First-principles data

RPBE//r²SCAN+rVV10 run on rearranged configuration of the OH-covered amorphous InGaZnO4 surface after exchange of 6.9 OH groups per nm² for Br, removal of one surface atom as InBr3(g), in-plane supercell area: 1.16 nm2 (remark: not checked against measurements; a rebuilt layer, which a real surface needn't reach; an upper bound; one patch of a glass that a learned potential made) finished: removal energy at the easiest site found, with any ligands taken from the surface = 1.64 eV
HSE06 run on ZnO, Sn-on-Zn substitution, charge +1, spin 1/2, about C3v symmetry, nucleus: O with 4 Zn at 1.96 to 1.99 Å, 3.79 Å from the atom with the most spin, mean of 9 alike (remark: probably depends on the cell's size) finished: integrated p spin density inside the atomic PAW sphere = 0.003 electrons